First-principles data

Within r2SCAN, the Y₃Au₂Ga(110) surface (No. 123) (film thickness 7.5 Å) is found to have a surface energy of 1.11 J/m2.
Within HSE06, the La₃Ir₂PtSn₃(101̄0) surface (No. 189) (film thickness 6.5 Å) (remark: doubtful: it includes the strain energy of another functional's geometry) is found to have a surface energy of 1.13 J/m2.